{"formula": "hydrogenated amorphous silicon carbonitride (SiCN:H) with 39% H (modelled as Si36N22C28H54)", "case": "reaction Si-N + H2S → Si-SH + H-N of one molecule with one Si-N bond, at one 1.75 Å bond picked as typical, with the attacked Si bonded to 1 N and 3 C, and the leaving N to 3 Si at angles of 119° and 143° to the bond, in the product", "xc": "r2SCAN+rVV10", "remark": "the glass is a bond-switching model", "leaving-group distance d(Si–N_lg) at the attacked Si [Å]": 2.78, "interatomic distance from the attacked Si center to the S of the reacting molecule [Å]": 2.22, "S(molecule)–H(transferred) distance [Å]": 4.28, "N···H distance (leaving atom to transferred atom) [Å]": 1.01}